At the r2SCAN level, LaO3Tm (space group Pnma) shows a ⟨V_Bader⟩(La) of 18.7 Å^3, a ⟨V_Bader⟩(Tm) of 11.9 Å^3 and a ⟨V_Bader⟩(O) of 14.3 Å^3.